Relaxed structures from a DFT study of a Si dangling bond (backed by three Si) near the interface of HfO2 on Si(001)

They can include metastable forms and reference structures, such as a clean host or a free molecule. Learned potentials proposed many of the starting structures, and made any amorphous part.

A reaction's end (H4Hf39O90Si104), relaxed in r2SCAN:
237
Lattice="10.8885 0 0 0 10.8885 0 -0.3885 -0.5417 31.6355" pbc="T T T"
O 1.317 9.322 0.16
Si 7.156 2.982 0.314
O 1.203 4.132 0.275
Si 7.633 8.373 0.364
Si 0.157 10.463 0.388
Si 5.354 10.701 0.434
Si 2.424 3.061 0.525
H 8.73 3.344 0.553
Si 0.026 5.205 0.643
Si 5.821 4.959 0.669
Si 2.398 8.206 0.67
Si 1.247 1.291 1.653
Si 9.322 9.462 1.678
Si 6.534 1.336 1.847
Si 3.985 4.089 1.915
Si 6.683 6.772 1.864
Si 3.923 9.481 1.871
Si 9.368 4.069 1.968
Si 1.164 6.746 1.978
Si 8.01 -0.036 3.095
Si 10.73 2.553 3.134
Si 2.542 -0.01 3.167
Si 5.274 8.097 3.212
Si 10.618 8.134 3.188
Si 5.203 2.63 3.277
Si 2.595 5.416 3.266
Si 7.993 5.439 3.274
Si 9.344 1.274 4.538
Si 1.183 4 4.519
Si 1.147 9.5 4.513
Si 6.657 9.496 4.508
Si 3.858 1.294 4.621
Si 6.606 4.023 4.573
Si 3.911 6.783 4.62
Si 9.372 6.766 4.625
Si 5.282 -0.064 5.906
Si 10.693 -0.062 5.92
Si 2.508 2.67 5.947
Si 8 2.665 5.902
Si 10.747 5.377 5.917
Si 2.513 8.148 5.912
Si 7.978 8.14 5.921
Si 5.263 5.393 5.95
Si 1.151 1.31 7.288
Si 6.632 1.305 7.28
Si 3.889 4.033 7.305
Si 9.361 4.03 7.262
Si 1.195 6.753 7.296
Si 6.628 6.776 7.282
Si 3.904 9.481 7.266
Si 9.341 9.475 7.302
Si 2.545 -0.041 8.613
Si 5.268 2.666 8.649
Si 10.703 2.683 8.646
Si 8.008 5.41 8.606
Si 5.248 8.117 8.636
Si 7.982 -0.051 8.666
Si 2.548 5.401 8.679
Si 10.704 8.109 8.654
Si 3.88 1.304 10.003
Si 9.354 1.331 10.008
Si 1.173 4.027 10.031
Si 6.651 4.065 9.966
Si 9.348 6.738 10.018
Si 3.928 6.76 10.032
Si 1.206 9.484 9.981
Si 6.593 9.472 10.016
Si -0.135 -0.024 11.333
Si 8.01 2.734 11.338
Si 5.221 -0.052 11.376
Si 2.539 2.661 11.39
Si 5.3 5.382 11.372
Si 10.716 5.395 11.402
Si 2.557 8.136 11.361
Si 7.94 8.073 11.356
Si 6.576 1.413 12.623
Si 9.349 9.48 12.583
Si 3.932 4.019 12.722
Si 1.236 6.757 12.722
Si 1.189 1.308 12.79
Si 9.358 4.044 12.789
Si 6.619 6.714 12.803
Si 3.877 9.471 12.787
Si 7.985 0.033 13.807
Si 10.686 8.137 13.958
Si 5.269 2.684 14.131
Si 2.643 5.402 14.092
Si 5.217 8.072 14.14
Si 2.54 -0.043 14.192
Si -0.13 2.713 14.165
Si 7.993 5.358 14.203
Si 6.68 9.583 15.152
Si 9.238 1.308 15.301
Si 9.465 6.756 15.412
Si 1.117 9.408 15.432
Si 1.308 4.081 15.513
Si 3.961 1.293 15.563
Si 6.592 4.013 15.607
Si 3.919 6.713 15.637
Si 8.113 8.336 16.438
Si 10.326 10.594 16.563
Si 0.334 5.855 16.717
Si 1.981 7.607 16.661
Si 5.553 -0.022 16.75
Si 7.683 2.285 16.787
Si 2.909 2.953 16.888
Si 5.141 5.197 17.107
O 9.179 9.478 17.201
O 6.638 1.1 17.325
O 6.977 7.644 17.33
O 4.027 4.01 17.564
O 10.587 0.423 18.023
H 8.385 2.83 17.975
O 5.003 9.888 17.963
H 2.166 8.035 18.066
O -0.019 5.41 18.228
O 2.341 2.313 18.277
O 5.726 5.754 18.532
Hf 5.972 8.003 19.036
Hf 9.225 10.237 19.315
O 7.714 8.988 19.403
Hf 0.994 1.402 19.468
O 1.674 10.299 19.546
O 3.909 7.898 19.58
Hf 3.68 10.01 19.712
O 10.573 2.845 19.786
O 8.578 6.154 19.848
O 8.085 0.909 19.884
O 4.336 1.071 19.928
O 5.979 3.022 20.035
Hf 10.115 4.865 19.978
Hf 3.946 3.177 20.216
O 10.112 8.751 20.311
O 2.486 4.568 20.484
Hf 6.833 4.96 20.451
O 5.492 9.735 20.626
O 8.508 3.783 20.667
O 6.517 7.13 20.743
O 10.486 0.384 20.787
Hf 6.25 0.903 20.78
O 2.09 1.98 21.07
O 4.819 5.069 21.06
Hf 3.345 6.63 21.145
Hf 8.379 7.859 21.174
Hf 9.212 2.015 21.391
O 0.353 5.293 21.547
Hf 0.863 9.593 21.484
O 1.529 7.659 21.579
O 2.957 10.081 21.641
O 7.635 9.913 21.882
O 7.312 1.949 22.192
O 4.052 2.891 22.245
Hf 1.667 3.825 22.288
O 4.428 7.684 22.337
O 9.147 6.368 22.418
O 6.908 4.954 22.5
O -0.219 2.841 22.561
O 5.245 0.481 22.65
Hf 3.2 0.879 22.757
Hf 5.703 9.135 22.767
O 3.041 5.449 22.937
O 10.202 8.758 22.86
Hf 0.171 6.785 23.004
Hf 5.022 4.545 23.23
O 7.423 7.98 23.243
O 1.091 -0.218 23.262
O 9.234 0.788 23.401
O 2.046 2.283 23.688
Hf 8.631 9.775 23.719
Hf 7.849 6.026 24.021
Hf 0.217 1.5 24.097
Hf 6.796 1.505 24.109
O 0.873 5.061 24.065
O 1.65 7.754 24.346
O 5.983 3.26 24.409
O 6.698 10.374 24.429
O 3.316 -0.221 24.51
O 5.741 6.015 24.513
O 9.948 6.678 24.841
O 4.979 8.625 24.764
Hf 2.628 6.015 24.956
O 3.68 4.268 25.103
O 8.562 4.441 25.22
Hf 1.676 9.598 25.278
O 0.26 2.883 25.548
O 5.156 1.352 25.621
O 8.883 9.641 25.709
O 0.739 0.421 25.801
O 8.013 1.541 25.772
Hf 10.534 4.83 25.774
O 7.667 7.07 25.839
Hf 4.784 10.3 25.934
Hf 5.688 7.279 26.094
Hf 4.409 3.019 26.419
O 3.672 6.871 26.483
O 1.425 5.691 26.556
Hf 9.423 7.795 26.574
O 0.369 8.725 26.738
O 3.058 9.519 26.803
Hf 7.824 3.312 26.861
O 5.97 4.21 26.9
O 6.246 9.212 27.056
Hf 8.035 -0.118 27.324
O 2.526 2.715 27.342
Hf 0.501 1.849 27.369
O 9.799 3.414 27.37
O 9.908 6.018 27.518
O 9.842 0.522 27.869
O 4.519 0.337 27.976
O 7.141 1.722 28.039
Hf 2.364 6.713 28.124
O 6.135 6.745 28.104
O 8.924 8.923 28.216
O 1.453 0.251 28.561
O 3.695 5.305 28.641
Hf -0.039 9.737 28.685
O 4.757 2.975 28.758
O 7.847 4.354 28.76
Hf 3.155 9.984 28.846
Hf 5.876 4.91 28.89
Hf 10.119 4.656 29.024
O 1.656 8.496 29.019
O 0.558 3.008 29.098
Hf 2.537 3.647 29.147
O 6.955 -0.438 29.196
O 1.227 5.403 29.194
O 4.37 8.431 29.22
Hf 6.352 8.493 29.168
Hf 5.714 1.212 29.326
O 7.489 7.359 30.475
O 10.218 10.245 30.514
O 4.413 -0.058 30.654
O 2.799 2.436 30.731
O 5.287 4.981 30.793
O 9.78 5.122 30.933
H 2.656 6.978 31.154
O 6.082 9.009 31.583

A reaction's end (H4Hf39O90Si104), relaxed in r2SCAN:
237
Lattice="10.8885 0 0 0 10.8885 0 -0.3885 -0.5417 31.6355" pbc="T T T"
O 1.298 9.306 0.164
Si 7.617 2.831 0.334
O 1.155 4.117 0.253
Si 7.634 8.388 0.362
Si 0.151 10.459 0.392
Si 5.348 10.698 0.432
Si 2.37 3.049 0.511
Si 10.826 5.148 0.645
Si 5.557 5.219 0.743
Si 2.364 8.179 0.687
H 6.58 3.948 0.905
Si 1.222 1.288 1.666
Si 9.312 9.466 1.686
Si 6.56 1.319 1.812
Si 9.225 3.915 1.805
Si 3.889 4.076 1.946
Si 6.695 6.843 1.911
Si 3.904 9.474 1.861
Si 1.103 6.708 1.963
Si 7.989 -0.048 3.111
Si 10.686 2.583 3.104
Si 2.536 -0.009 3.161
Si 5.227 2.643 3.24
Si 8.024 5.39 3.22
Si 5.253 8.13 3.245
Si 10.605 8.128 3.187
Si 2.537 5.43 3.297
Si 9.34 1.28 4.524
Si 1.145 3.982 4.521
Si 1.137 9.501 4.506
Si 6.65 9.502 4.538
Si 3.867 1.305 4.592
Si 6.608 4.041 4.553
Si 3.894 6.785 4.624
Si 9.344 6.753 4.6
Si 10.684 -0.058 5.911
Si 5.272 -0.047 5.91
Si 2.506 2.67 5.928
Si 7.989 2.668 5.888
Si 5.255 5.393 5.942
Si 10.724 5.379 5.91
Si 7.97 8.126 5.922
Si 2.499 8.154 5.914
Si 1.15 1.309 7.276
Si 6.626 1.317 7.28
Si 3.881 4.031 7.296
Si 9.346 4.031 7.258
Si 1.179 6.754 7.289
Si 6.617 6.772 7.282
Si 3.893 9.489 7.263
Si 9.335 9.473 7.293
Si 2.536 -0.038 8.614
Si 5.26 2.672 8.648
Si 10.699 2.684 8.633
Si 7.998 5.409 8.608
Si 5.241 8.121 8.631
Si 7.977 -0.049 8.657
Si 2.539 5.402 8.669
Si 10.696 8.111 8.652
Si 3.874 1.307 10.001
Si 9.351 1.332 10
Si 1.166 4.029 10.024
Si 6.643 4.067 9.97
Si 9.34 6.739 10.015
Si 3.919 6.762 10.025
Si 1.199 9.485 9.98
Si 6.588 9.475 10.01
Si 10.748 -0.021 11.331
Si 8.007 2.734 11.335
Si 5.218 -0.049 11.373
Si 2.533 2.665 11.387
Si 5.293 5.387 11.371
Si 10.711 5.397 11.397
Si 2.552 8.138 11.358
Si 7.934 8.076 11.353
Si 6.574 1.414 12.621
Si 9.344 9.482 12.581
Si 3.927 4.022 12.72
Si 1.232 6.758 12.72
Si 1.185 1.312 12.788
Si 9.356 4.046 12.787
Si 6.614 6.718 12.801
Si 3.874 9.473 12.784
Si 7.982 0.036 13.807
Si 10.683 8.14 13.955
Si 5.266 2.687 14.128
Si 2.64 5.405 14.092
Si 5.214 8.076 14.14
Si 2.538 -0.04 14.189
Si -0.132 2.717 14.164
Si 7.991 5.362 14.2
Si 6.68 9.585 15.153
Si 9.237 1.311 15.301
Si 9.464 6.758 15.411
Si 1.115 9.411 15.428
Si 1.308 4.083 15.514
Si 3.96 1.295 15.562
Si 6.59 4.016 15.604
Si 3.918 6.716 15.637
Si 8.115 8.339 16.437
Si 10.328 10.598 16.562
Si 0.336 5.858 16.718
Si 1.981 7.612 16.66
Si 5.553 -0.02 16.75
Si 7.682 2.288 16.786
Si 2.912 2.956 16.888
Si 5.142 5.2 17.107
O 9.181 9.482 17.202
O 6.637 1.103 17.327
O 6.981 7.647 17.333
O 4.03 4.013 17.566
O 10.593 0.424 18.023
H 8.383 2.835 17.974
O 5.006 9.89 17.966
H 2.168 8.042 18.064
O -0.015 5.412 18.229
O 2.346 2.315 18.279
O 5.73 5.755 18.534
Hf 5.978 8.004 19.039
Hf 9.232 10.237 19.315
O 7.72 8.988 19.407
Hf 1 1.403 19.469
O 1.68 10.3 19.548
O 3.914 7.898 19.583
Hf 3.686 10.01 19.713
O 10.58 2.846 19.79
O 8.092 0.908 19.887
O 4.342 1.071 19.933
O 8.584 6.156 19.851
O 5.986 3.022 20.037
Hf 10.122 4.866 19.979
Hf 3.953 3.178 20.218
O 10.119 8.752 20.313
O 2.494 4.569 20.488
Hf 6.839 4.961 20.452
O 5.498 9.736 20.628
O 8.514 3.784 20.668
O 6.523 7.131 20.746
O 10.493 0.385 20.789
Hf 6.257 0.903 20.782
O 2.098 1.982 21.071
O 4.827 5.069 21.063
Hf 3.352 6.631 21.147
Hf 8.386 7.859 21.176
Hf 9.22 2.016 21.392
O 0.36 5.294 21.549
Hf 0.87 9.594 21.486
O 1.536 7.66 21.582
O 2.963 10.082 21.642
O 7.639 9.913 21.887
O 7.319 1.951 22.195
O 4.064 2.89 22.248
Hf 1.674 3.826 22.289
O 4.434 7.685 22.34
O 9.155 6.369 22.42
O 6.916 4.954 22.503
O -0.211 2.842 22.564
O 5.254 0.48 22.653
Hf 3.208 0.879 22.757
Hf 5.71 9.135 22.769
O 3.051 5.448 22.94
O 10.208 8.758 22.862
Hf 0.179 6.786 23.005
Hf 5.031 4.543 23.233
O 7.43 7.98 23.247
O 1.098 -0.218 23.265
O 9.243 0.787 23.4
O 2.054 2.282 23.688
Hf 8.639 9.776 23.721
Hf 7.857 6.027 24.023
Hf 0.226 1.501 24.099
Hf 6.803 1.506 24.11
O 0.882 5.062 24.067
O 1.659 7.754 24.348
O 5.998 3.265 24.422
O 6.704 10.376 24.436
O 3.327 -0.226 24.508
O 5.749 6.014 24.516
O 9.957 6.678 24.843
O 4.991 8.622 24.768
Hf 2.636 6.016 24.958
O 3.689 4.267 25.104
O 8.571 4.441 25.222
Hf 1.687 9.599 25.279
O 5.158 1.353 25.617
O 0.274 2.884 25.552
O 8.891 9.639 25.711
O 0.75 0.422 25.802
O 8.024 1.54 25.77
Hf 10.544 4.83 25.777
O 7.676 7.067 25.844
Hf 4.798 10.299 25.933
Hf 5.698 7.276 26.098
Hf 4.418 3.02 26.418
O 3.681 6.873 26.485
O 1.436 5.691 26.559
Hf 9.435 7.795 26.576
O 0.38 8.726 26.739
O 3.071 9.529 26.806
Hf 7.833 3.309 26.858
O 5.973 4.214 26.914
O 6.254 9.208 27.062
Hf 8.046 -0.121 27.326
O 2.547 2.711 27.347
Hf 0.509 1.848 27.37
O 9.804 3.41 27.372
O 9.919 6.018 27.518
O 9.853 0.52 27.87
O 4.547 0.338 27.984
O 7.145 1.716 28.031
Hf 2.381 6.714 28.129
O 6.14 6.738 28.111
O 8.937 8.921 28.219
O 1.463 0.252 28.565
O 3.711 5.303 28.645
Hf -0.028 9.736 28.691
O 4.779 2.972 28.788
O 7.851 4.353 28.756
Hf 3.166 9.99 28.847
Hf 5.894 4.902 28.895
Hf 10.137 4.659 29.027
O 1.668 8.498 29.021
O 0.572 3.008 29.092
O 6.971 -0.443 29.203
Hf 2.549 3.647 29.151
O 1.245 5.401 29.193
O 4.371 8.426 29.217
Hf 6.353 8.491 29.171
Hf 5.732 1.208 29.339
O 7.472 7.34 30.48
O 10.22 10.248 30.515
O 4.418 -0.051 30.65
O 2.791 2.442 30.741
O 5.253 4.944 30.813
O 9.779 5.149 30.912
H 2.636 6.958 31.171
O 6.076 9.008 31.566

A reaction's end (H4Hf39O90Si104), relaxed in r2SCAN:
237
Lattice="10.8885 0 0 0 10.8885 0 -0.3885 -0.5417 31.6355" pbc="T T T"
O 1.304 9.331 0.169
Si 7.451 3.149 0.321
O 1.188 4.152 0.261
Si 7.623 8.358 0.373
Si 0.143 10.474 0.39
Si 5.339 10.678 0.399
Si 2.394 3.068 0.523
Si 10.867 5.197 0.63
Si 5.833 4.928 0.728
Si 2.377 8.209 0.683
Si 1.211 1.311 1.657
H 7.726 2.248 1.662
Si 9.301 9.467 1.68
Si 9.237 4.023 1.804
Si 6.435 1.269 1.912
Si 3.953 4.099 1.917
Si 6.669 6.777 1.884
Si 3.911 9.496 1.885
Si 1.128 6.741 1.974
Si 10.664 2.608 3.08
Si 7.976 10.813 3.138
Si 2.522 0.015 3.165
Si 5.257 8.1 3.223
Si 10.605 8.146 3.193
Si 5.175 2.674 3.3
Si 2.563 5.425 3.271
Si 8.036 5.444 3.251
Si 9.329 1.298 4.517
Si 1.145 3.996 4.501
Si 1.136 9.514 4.511
Si 6.628 9.474 4.547
Si 3.843 1.301 4.627
Si 6.622 4.057 4.563
Si 3.888 6.787 4.621
Si 9.359 6.779 4.63
Si 5.265 -0.055 5.92
Si 10.677 -0.041 5.907
Si 2.486 2.684 5.938
Si 7.986 2.674 5.898
Si 5.254 5.403 5.944
Si 10.736 5.386 5.914
Si 7.971 8.136 5.943
Si 2.498 8.159 5.913
Si 1.138 1.319 7.284
Si 6.621 1.318 7.282
Si 3.876 4.041 7.296
Si 9.35 4.039 7.259
Si 1.182 6.761 7.295
Si 6.614 6.776 7.291
Si 3.887 9.488 7.273
Si 9.333 9.492 7.3
Si 2.529 -0.032 8.615
Si 5.254 2.676 8.647
Si 10.693 2.693 8.643
Si 7.997 5.412 8.611
Si 5.238 8.125 8.64
Si 7.973 -0.038 8.666
Si 2.541 5.411 8.676
Si 10.694 8.12 8.652
Si 3.869 1.312 10.002
Si 9.346 1.34 10.008
Si 1.165 4.036 10.028
Si 6.64 4.07 9.97
Si 9.338 6.746 10.016
Si 3.919 6.766 10.034
Si 1.196 9.491 9.983
Si 6.586 9.481 10.015
Si 10.744 -0.016 11.334
Si 8.002 2.741 11.34
Si 5.213 -0.043 11.374
Si 2.53 2.67 11.39
Si 5.293 5.389 11.374
Si 10.709 5.404 11.399
Si 2.549 8.143 11.362
Si 7.932 8.081 11.356
Si 6.57 1.418 12.624
Si 9.342 9.486 12.584
Si 3.926 4.025 12.723
Si 1.23 6.763 12.723
Si 1.183 1.316 12.79
Si 9.353 4.052 12.788
Si 6.613 6.721 12.804
Si 3.872 9.478 12.786
Si 7.98 0.04 13.808
Si 10.68 8.143 13.957
Si 5.263 2.69 14.131
Si 2.638 5.409 14.093
Si 5.212 8.079 14.14
Si 2.535 -0.036 14.19
Si -0.135 2.721 14.165
Si 7.989 5.365 14.203
Si 6.678 9.587 15.152
Si 9.234 1.314 15.302
Si 9.463 6.76 15.412
Si 1.114 9.413 15.428
Si 1.306 4.086 15.514
Si 3.958 1.297 15.563
Si 6.589 4.018 15.605
Si 3.917 6.719 15.638
Si 8.112 8.34 16.435
Si 10.326 10.599 16.56
Si 5.551 -0.019 16.749
Si 0.335 5.86 16.718
Si 1.979 7.614 16.661
Si 7.679 2.29 16.788
Si 2.91 2.958 16.888
Si 5.141 5.201 17.106
O 9.178 9.483 17.199
O 6.632 1.105 17.327
O 6.977 7.647 17.328
O 4.028 4.014 17.566
O 10.592 0.423 18.022
H 8.379 2.836 17.978
O 5.003 9.888 17.962
H 2.164 8.045 18.065
O -0.013 5.412 18.23
O 2.347 2.315 18.28
O 5.731 5.754 18.532
Hf 5.978 8.001 19.037
Hf 9.233 10.232 19.312
O 7.722 8.982 19.403
Hf 1 1.399 19.466
O 1.679 10.296 19.543
O 3.914 7.893 19.579
Hf 3.684 10.004 19.709
O 10.58 2.841 19.785
O 8.584 6.151 19.845
O 8.092 0.903 19.88
O 4.34 1.066 19.928
O 5.985 3.017 20.029
Hf 10.122 4.862 19.978
Hf 3.951 3.172 20.211
O 10.121 8.746 20.309
Hf 6.839 4.957 20.446
O 2.493 4.563 20.485
O 5.499 9.73 20.621
O 8.514 3.779 20.663
O 6.524 7.127 20.744
O 10.493 0.38 20.787
Hf 6.256 0.9 20.774
O 2.097 1.976 21.068
O 4.827 5.062 21.057
Hf 3.352 6.623 21.143
Hf 8.388 7.853 21.172
Hf 9.22 2.012 21.387
O 0.362 5.286 21.547
Hf 0.87 9.586 21.482
O 1.536 7.654 21.579
O 2.963 10.077 21.637
O 7.642 9.905 21.882
O 7.32 1.945 22.185
O 4.064 2.883 22.242
Hf 1.676 3.819 22.287
O 4.434 7.679 22.334
O 9.157 6.362 22.415
O 6.917 4.951 22.495
O 5.257 0.474 22.645
O -0.211 2.834 22.56
Hf 3.212 0.874 22.751
Hf 5.712 9.126 22.761
O 3.053 5.44 22.937
O 10.209 8.75 22.859
Hf 0.181 6.778 23.003
Hf 5.035 4.534 23.228
O 7.432 7.973 23.242
O 1.096 -0.229 23.263
O 9.237 0.782 23.401
O 2.055 2.272 23.684
Hf 8.639 9.767 23.717
Hf 7.858 6.018 24.017
Hf 0.226 1.492 24.094
Hf 6.808 1.497 24.101
O 0.885 5.053 24.063
O 1.663 7.744 24.347
O 6.009 3.257 24.405
O 6.7 10.366 24.43
O 3.328 -0.234 24.5
O 5.75 6.005 24.512
O 9.959 6.67 24.839
O 4.988 8.61 24.761
Hf 2.642 6.005 24.956
O 3.692 4.254 25.101
O 8.573 4.433 25.215
Hf 1.687 9.592 25.27
O 0.275 2.875 25.544
O 5.159 1.347 25.605
O 8.889 9.633 25.707
O 0.752 0.415 25.799
O 8.019 1.528 25.771
Hf 10.545 4.821 25.771
O 7.678 7.059 25.838
Hf 4.805 10.291 25.918
Hf 5.7 7.268 26.093
Hf 4.414 3.004 26.42
O 3.687 6.852 26.491
O 1.439 5.679 26.555
Hf 9.435 7.788 26.57
O 0.378 8.722 26.733
O 3.076 9.515 26.795
Hf 7.832 3.302 26.852
O 5.974 4.197 26.903
O 6.259 9.205 27.053
Hf 8.044 -0.126 27.322
O 2.537 2.708 27.345
Hf 0.508 1.842 27.365
O 9.806 3.4 27.36
O 9.92 6.009 27.51
O 9.853 0.51 27.865
O 4.547 0.335 27.972
O 7.147 1.713 28.037
Hf 2.377 6.698 28.129
O 6.145 6.736 28.105
O 8.93 8.911 28.215
O 1.463 0.24 28.559
O 7.86 4.342 28.749
O 3.713 5.305 28.686
Hf -0.031 9.729 28.686
O 4.767 2.96 28.765
Hf 3.165 9.975 28.823
Hf 5.888 4.896 28.89
Hf 10.127 4.649 29.017
O 1.671 8.486 29.012
O 0.563 2.997 29.093
O 6.965 -0.445 29.2
Hf 2.541 3.637 29.154
O 1.239 5.389 29.184
O 4.388 8.436 29.226
Hf 6.37 8.483 29.164
Hf 5.724 1.203 29.328
O 7.479 7.343 30.483
O 10.214 10.24 30.508
O 4.414 -0.048 30.644
O 2.789 2.434 30.739
O 5.385 4.861 30.812
O 9.8 5.174 30.901
H 2.651 6.994 31.168
O 6.077 9.002 31.575

A reaction's end (H4Hf39O90Si104), relaxed in HSE06:
237
Lattice="10.8885 0 0 0 10.8885 0 -0.3885 -0.5417 31.6355" pbc="T T T"
O 1.315 9.325 0.189
O 1.187 4.121 0.314
Si 7.149 2.988 0.351
Si 7.63 8.387 0.386
Si 0.159 10.467 0.398
Si 2.418 3.064 0.547
Si 5.356 10.711 0.455
H 8.73 3.332 0.576
Si 5.821 4.965 0.691
Si 0.018 5.202 0.659
Si 2.393 8.212 0.702
Si 1.242 1.294 1.671
Si 9.321 9.47 1.693
Si 6.529 1.338 1.877
Si 3.982 4.093 1.931
Si 6.675 6.783 1.878
Si 3.919 9.492 1.889
Si 9.35 4.07 1.979
Si 1.155 6.745 1.994
Si 8.009 -0.034 3.112
Si 10.72 2.555 3.143
Si 2.535 -0.006 3.183
Si 5.265 8.102 3.226
Si 10.609 8.135 3.2
Si 5.193 2.633 3.293
Si 2.589 5.418 3.278
Si 7.978 5.443 3.284
Si 9.339 1.279 4.55
Si 1.175 4.001 4.524
Si 1.139 9.5 4.521
Si 6.651 9.498 4.518
Si 3.849 1.297 4.635
Si 6.597 4.026 4.582
Si 3.904 6.786 4.63
Si 9.363 6.766 4.632
Si 5.276 -0.062 5.912
Si 10.687 -0.06 5.926
Si 7.992 2.668 5.907
Si 10.74 5.378 5.92
Si 2.504 8.15 5.917
Si 7.97 8.14 5.927
Si 2.498 2.673 5.953
Si 5.255 5.396 5.956
Si 1.143 1.311 7.291
Si 6.625 1.307 7.282
Si 3.88 4.035 7.307
Si 9.354 4.032 7.263
Si 1.187 6.754 7.297
Si 6.619 6.777 7.285
Si 3.896 9.482 7.267
Si 9.334 9.476 7.303
Si 2.538 -0.041 8.611
Si 5.259 2.667 8.646
Si 10.694 2.683 8.643
Si 8.001 5.411 8.604
Si 5.24 8.118 8.634
Si 7.974 -0.049 8.663
Si 2.54 5.402 8.678
Si 10.696 8.109 8.651
Si 3.873 1.304 9.997
Si 9.345 1.331 10.002
Si 1.163 4.027 10.025
Si 6.643 4.066 9.96
Si 9.34 6.738 10.012
Si 3.919 6.76 10.026
Si 1.198 9.485 9.975
Si 6.585 9.473 10.01
Si 10.744 -0.024 11.323
Si 8.002 2.735 11.329
Si 7.93 8.072 11.344
Si 5.213 -0.052 11.368
Si 2.529 2.659 11.378
Si 5.291 5.382 11.362
Si 10.707 5.394 11.392
Si 2.548 8.137 11.351
Si 6.569 1.414 12.61
Si 9.338 9.479 12.569
Si 3.922 4.016 12.704
Si 1.227 6.757 12.708
Si 1.18 1.308 12.777
Si 9.35 4.044 12.778
Si 6.611 6.715 12.789
Si 3.868 9.47 12.774
Si 7.975 0.031 13.791
Si 10.675 8.135 13.939
Si -0.138 2.712 14.148
Si 5.259 2.684 14.11
Si 2.632 5.4 14.069
Si 5.208 8.071 14.123
Si 2.53 -0.044 14.175
Si 7.984 5.36 14.186
Si 6.67 9.582 15.137
Si 9.233 1.304 15.281
Si 9.456 6.759 15.394
Si 1.104 9.405 15.409
Si 3.953 1.294 15.538
Si 1.3 4.082 15.49
Si 6.579 4.016 15.581
Si 3.909 6.705 15.608
Si 8.107 8.341 16.422
Si 1.972 7.6 16.627
Si 10.318 10.59 16.551
Si 5.541 -0.019 16.731
Si 0.323 5.852 16.695
Si 7.671 2.286 16.75
Si 2.901 2.952 16.861
Si 5.129 5.196 17.086
O 9.171 9.48 17.188
O 6.626 1.106 17.287
O 6.975 7.66 17.321
O 4.017 4.008 17.527
H 8.367 2.829 17.941
O 10.588 0.409 18.012
H 2.178 8.031 18.027
O 4.995 9.905 17.954
O 2.323 2.301 18.236
O -0.036 5.407 18.202
O 5.713 5.755 18.507
Hf 5.975 8.003 19.03
Hf 9.227 10.233 19.308
O 7.721 8.978 19.406
Hf 1 1.402 19.454
O 1.682 10.307 19.543
O 3.913 7.909 19.578
Hf 3.689 10.019 19.715
O 10.577 2.841 19.782
O 8.087 0.899 19.89
O 4.341 1.079 19.943
O 8.586 6.146 19.86
Hf 10.121 4.86 19.964
O 5.982 3.022 20.058
Hf 3.954 3.184 20.24
O 10.111 8.757 20.315
O 2.497 4.579 20.493
Hf 6.84 4.958 20.464
O 5.5 9.743 20.623
O 8.517 3.78 20.661
O 6.522 7.119 20.727
O 10.493 0.385 20.772
Hf 6.254 0.905 20.79
O 2.099 1.997 21.054
O 4.827 5.07 21.069
Hf 3.353 6.637 21.148
Hf 8.379 7.856 21.172
Hf 9.221 2.013 21.384
O 0.35 5.292 21.541
Hf 0.864 9.595 21.48
O 1.531 7.662 21.58
O 2.954 10.089 21.635
O 7.635 9.902 21.888
O 7.327 1.937 22.203
O 4.048 2.899 22.257
Hf 1.667 3.831 22.287
O 4.436 7.692 22.334
O 9.151 6.377 22.427
O 6.913 4.951 22.509
O -0.213 2.837 22.556
O 5.245 0.482 22.653
Hf 3.196 0.879 22.756
Hf 5.71 9.139 22.773
O 3.047 5.46 22.939
O 10.212 8.761 22.861
Hf 0.173 6.789 23.002
Hf 5.023 4.553 23.238
O 7.427 7.978 23.241
O 1.104 -0.212 23.258
O 9.256 0.777 23.398
O 2.045 2.284 23.677
Hf 8.635 9.773 23.718
Hf 7.857 6.027 24.028
Hf 0.223 1.502 24.094
Hf 6.786 1.505 24.117
O 0.88 5.068 24.064
O 1.649 7.757 24.349
O 5.961 3.254 24.42
O 6.706 10.376 24.421
O 3.325 -0.225 24.509
O 5.757 6.013 24.521
O 9.952 6.672 24.845
O 4.995 8.624 24.773
Hf 2.627 6.022 24.956
O 3.687 4.283 25.101
O 8.569 4.44 25.234
Hf 1.684 9.604 25.277
O 0.264 2.88 25.549
O 5.158 1.345 25.634
O 8.885 9.634 25.709
O 0.751 0.426 25.795
O 8.005 1.539 25.776
Hf 10.54 4.828 25.777
O 7.676 7.071 25.842
Hf 4.789 10.294 25.94
Hf 5.7 7.276 26.103
Hf 4.42 3.027 26.407
O 3.677 6.872 26.483
O 1.433 5.695 26.557
Hf 9.436 7.795 26.572
O 0.372 8.736 26.736
O 3.065 9.528 26.804
Hf 7.839 3.307 26.878
O 5.983 4.195 26.914
O 6.25 9.203 27.062
Hf 8.052 -0.123 27.33
O 2.545 2.714 27.343
Hf 0.519 1.847 27.366
O 9.817 3.418 27.374
O 9.923 6.017 27.52
O 9.86 0.519 27.867
O 4.541 0.32 27.99
O 7.166 1.713 28.054
Hf 2.377 6.701 28.125
O 6.14 6.738 28.114
O 8.943 8.926 28.213
O 1.466 0.245 28.562
O 3.709 5.293 28.642
Hf -0.025 9.738 28.686
O 4.77 2.962 28.772
O 7.857 4.348 28.762
Hf 3.166 9.98 28.845
Hf 5.883 4.897 28.901
Hf 10.139 4.654 29.027
O 1.67 8.489 29.009
O 0.576 3.007 29.091
O 6.969 -0.448 29.197
Hf 2.552 3.638 29.153
O 1.247 5.393 29.197
O 4.379 8.435 29.23
Hf 6.356 8.49 29.173
Hf 5.734 1.202 29.335
O 7.482 7.377 30.499
O 10.238 10.242 30.521
O 4.431 -0.051 30.671
O 2.787 2.45 30.754
O 5.303 4.961 30.806
O 9.797 5.111 30.936
H 2.651 6.985 31.188
O 6.083 9.02 31.617
